With MACE-MPA-0 (machine-learned potential), we obtain for AlCuPtIr (space group F-43m) a lowest Γ-point phonon frequency excluding acoustic modes (imaginary reported as negative) of 131.7 cm-1. When unstrained HfSiO4 (phase not stated) is measured, the electronic permittivity is 3.8. Calculations on zircon-type hafnium silicate (+3% biaxial (001) strain at constant perpendicular cell length) with r²SCAN yield a lowest Γ-point phonon frequency excluding acoustic modes (imaginary reported as negative) of 143.6 cm-1, an ε_∞ (isotropic average) of 3.701, a static refractive index n(0) averaged over directions of 1.924 and a birefringence (n_e − n_o) of 0.074. With PBEsol, we obtain for ZnCo2V (space group P4/mmm) (applied [110]–[001] shear of +3%) a lowest Γ-point phonon frequency excluding acoustic modes (imaginary reported as negative) of 178.2 cm-1. Calculations on Ge3S5Se (space group Cm) with rVV10 yield a lowest Γ-point phonon frequency excluding acoustic modes (imaginary reported as negative) of 60.82 cm-1. Calculations on ordered VSe1.5Te0.5 (space group P-6m2) with rVV10 yield a lowest Γ-point phonon frequency excluding acoustic modes (imaginary reported as negative) of 14.40 cm-1. With PET-OMat-S (machine-learned potential), we obtain for WCoF6 (space group R-3) (lattice parameters set to MnWF6 values) a lowest Γ-point phonon frequency excluding acoustic modes (imaginary reported as negative) of 48.74 cm-1. Calculations on CuTiP2 (space group P4/nmm) with PBEsol yield a lowest Γ-point phonon frequency excluding acoustic modes (imaginary reported as negative) of 100.5 cm-1, a ρ_ab (phonon-limited, 300 K) of 17.12 micro-ohm cm, a c-axis electron-phonon resistivity at 300 K of 54.68 micro-ohm cm, a total EPC strength λ of 0.361 and a mean free path l_e of conduction electrons at 300 K of 7.086 nm. Calculations on FeSi (space group Pm-3m) (-1% biaxial strain in the (110) plane) with PBEsol yield a lowest Γ-point phonon frequency excluding acoustic modes (imaginary reported as negative) of 313.2 cm-1. With r²SCAN, we obtain for CuAu-type copper indium sulfide (+3% isotropic strain within the (100) plane) (remark: doubtful) a lowest Γ-point phonon frequency excluding acoustic modes (imaginary reported as negative) of 65.91 cm-1. Calculations on ordered Bi2Te1.5S1.5 (space group Pmn21) (applied [010]–[100] shear of +0.75%) with PET-OMAD-S+D3(BJ) (machine-learned potential) (remark: doubtful: it relaxed to a cell whose proportions differ from the given one's by over 8%) yield a lowest Γ-point phonon frequency excluding acoustic modes (imaginary reported as negative) of 21.66 cm-1. With r²SCAN, we obtain for Zr3GeO8 (space group P-43m) a lowest Γ-point phonon frequency excluding acoustic modes (imaginary reported as negative) of 145.8 cm-1, a directionally averaged lattice thermal conductivity κ_L at 300 K of 8.104 W/(m·K) and a mean κ_lat of the monoisotopic crystal at T = 300 K of 8.197 W/(m·K). Calculations on CdCu2GeSe3Te (space group Cm) (under uniaxial strain of -0.5% in the [010] direction) with PBEsol yield a lowest Γ-point phonon frequency excluding acoustic modes (imaginary reported as negative) of 43.22 cm-1. With r²SCAN, we obtain for InHCl (space group Immm) (on the lattice of InHBr) (remark: doubtful: it relaxed to a cell whose proportions differ from the given one's by over 8%) a lowest Γ-point phonon frequency excluding acoustic modes (imaginary reported as negative) of -101.8 cm-1, an ε_∞ (isotropic average) of 3.160 and a static refractive index n(0) averaged over directions of 1.778. Calculations on Al3Ir4Mo (space group P4/mmm) with r²SCAN yield a lowest Γ-point phonon frequency excluding acoustic modes (imaginary reported as negative) of 68.70 cm-1. With PBE0, we obtain for Rb2CdCl2Br2 (space group I4/mmm) a lowest Γ-point phonon frequency excluding acoustic modes (imaginary reported as negative) of 40.66 cm-1. With PBEsol, we obtain for PtTiSi (space group P63mc) a lowest Γ-point phonon frequency excluding acoustic modes (imaginary reported as negative) of 96.48 cm-1.